a-InGaZnO<sub>4</sub> (low density, 5.53 g/cc), O atom (bonded to 2 In and 1 Zn; 3.99 Å from the defect) at interstitial H (charge +1; as a hydroxyl; nearest metals In at 2.6 Å, In at 2.6 Å, Zn at 2.8 Å, Ga at 3.0 Å and Ga at 3.0 Å)
functional: HSE06 on r2SCAN geometries
remark: such values missed their lab check; a learned potential made the glass
C_Q (e²qQ/h) of ¹⁷O: 4.14 MHz